Simulation summary

Within binary-encounter-Bethe (BEB) theory on G0W0 levels//ωB97X-D3(BJ), gaseous InOCl (name: chlorooxoindium) (remark: this method missed its lab check) is found to have a maximum total electron-impact ionization cross section of 9.39 Å².
The band of the skeletal bend at CH bonded to two C and Hf (the lower in wavenumber of 2 such; 4 modes per cell) at the reacting site before the step O-Hf(C5H5)2Cl* + H2O → O-Hf(C5H5)2(OH)* + HCl (earlier: HfCp2Cl2 binds at O-H and loses Cl as HCl) on SiO$_2$(101) (α-cristobalite, 4.9 single silanols/nm²) (1.6 nm² per periodic cell) was studied in r2SCAN+rVV10 (remark: such values missed their lab check in r2SCAN+rVV10), where its intensity-weighted centroid of the harmonic frequencies equals 627 cm⁻¹ and its harmonic frequency ω of the deuterated analog (D for H) equals 554 cm⁻¹.
The ligand transfer O* + WOF4 → O-WOF3* + F*, which hands F to a top Zn atom (originally bonded to 3 O) on bare wurtzite ZnO(10-10) (1.34 nm² cell) was studied in transition-state theory on rev-vdW-DF2//r2SCAN+rVV10 (remark: not checked against measurements; a higher saddle may lie on the way), where its log10 of the first-order rate constant in s⁻¹ for reaction of the adsorbed reactant at 150 °C equals 5.3, its log10 of the first-order rate constant in s⁻¹ for reaction of the adsorbed reactant at 250 °C equals 6.8 and its log10 of the first-order rate constant in s⁻¹ for reaction of the adsorbed reactant at 350 °C equals 7.7.
The reaction Si-O + H2S → Si-SH + H-O of one molecule with one Si-O bond in amorphous HfSiO4 (at one 1.66 Å bond picked as typical, with the attacked Si bonded to 4 O, and the leaving O to 1 Si and 2 Hf at angles of 100° and 101° to the bond, with the molecule beside it, before it reacts) was studied in r2SCAN+rVV10 (remark: a learned potential made the glass), where its QTAIM charge of the attacked Si center equals 3.21 e, its QTAIM charge of the leaving O atom equals -1.45 e, its Bader charge q of the S from the incoming molecule equals 0.12 e and its q$_{Bader}$(transferred H) equals -0.02 e.
Boron on the gallium sublattice at the Sb-core 30° Shockley partial dislocation in GaSb in F-43m (Burgers vector 1/6⟨112⟩, line along ⟨110⟩, glide plane (111), core structure: glide set, with its core atoms paired along the line, one defect per 17.3 Å of line) was studied in HSE06 on r2SCAN geometries (remark: the same calculation in r2SCAN missed its lab check in Si; an electronic state is unsure), where its defect–dislocation interaction energy at defect charge q = 0, with attraction counted as positive equals 0.27 eV.
an O vacancy near the interface of nitrided SiO2 on 4H-SiC(11-20) (d = 0.6 Å from interface 1 into a-SiO$_2$, local coordination 2 × Si) was studied in HISS (remark: one site in one model; a metastable level in HSE06; the same calculation in HSE06 missed its lab check), where its ε(+2/+1) − E$_{VBM}$, 4H-SiC equals 0.60 eV and its ε(+1/0) − E$_{VBM}$, 4H-SiC equals 0.42 eV.
Within r2SCAN on r2SCAN+rVV10 geometries, one Ne atom in ZrSiO$_4$ glass (remark: not checked against measurements; a learned potential made the glass) is found to have an E$_{sol}$ (most stable site, vs. free gas, < 0 if bound, median of 5 cells) of 0.04 eV.
Within harmonic transition-state theory on r2SCAN+rVV10//rev-vdW-DF2, the dissociation of adsorbed N$_2$H$_4$ into adsorbed NH$_2$NH and H on Rh(211) at an EtCp precoverage of 1.7 nm⁻² (slab cell with a surface area of 1.78 nm²) (remark: the same calculation in rev-vdW-DF2 missed its lab check on clean surfaces' barriers; any barrier to entering the layer is left out; the slab's lower magnetic state isn't used) is found to have a log10 of the reactive sticking coefficient at 300 °C, neglecting site blocking by the layer of 0.0.
An In atom (bonded to 6 O; 2.85 Å from the defect) at interstitial H (charge -1; as H on metal; nearest metals In at 1.9 Å, In at 2.0 Å, Zn at 2.8 Å, In at 2.9 Å and Zn at 3.1 Å) in amorphous indium-zinc oxide (1:2 In:Zn) was studied in r²SCAN (remark: such values missed their lab check, which had only other elements; a learned potential made the glass; usually not the lowest form at this charge; the sign means little, as η is near 1), where its ¹¹⁵In C_Q equals 351 MHz and its asymmetry parameter of the nuclear quadrupole interaction equals 0.90.
A C atom (in C6H18N3Zr; bonded to 3 H and N; one of 6 alike) of the adsorbed product of the step O-H* + Zr(NMe2)4 → O-Zr(NMe2)3* + HNMe2 on hydroxyl-terminated hexagonal La$_2$O$_3$(0001) with a surface OH density of 10.0 nm⁻² (0.83 nm⁻² coverage) was studied in r2SCAN ΔSCF on r2SCAN+rVV10 geometries (remark: not checked against measurements; one of several forms of this termination; the surface is metastable, as it has a lower form; the product may have lower forms), where its initial-state part of the C 1s shift (relative to C bonded to 3 H and N in gaseous Zr(NMe2)4, a mean over 8 such atoms) equals -0.95 eV.
decomposition of SiH$_2$Cl$_2$* to SiHCl$_2$* + H* on Ru/Si-terminated RuSi(110) in the CsCl structure type, preloaded with 12.3 O/nm² (slab cell with a surface area of 0.97 nm²) was studied in harmonic transition-state theory on rev-vdW-DF2 (remark: this method missed its lab check on clean surfaces' barriers; the layer has a lower arrangement that the search missed; the surface itself rearranges; the search may have missed a lower arrangement of the layer; may include a further rebuilding of the surface; any barrier to entering the layer is left out; no saddle, and the path may rise further), where its log10 of the reactive sticking coefficient at 300 °C, neglecting site blocking by the layer equals -5.0.
Within r2SCAN-D4//ωB97X-D3(BJ), the gas-phase ligand exchange Cu(acac)2 + AlI3 → Cu(acac)I + Al(acac)I2 (acac: acetylacetonate) (remark: not checked against measurements) is found to have a molar reaction enthalpy Δ$_r$H at T = 298 K of -151.3 kJ mol⁻¹.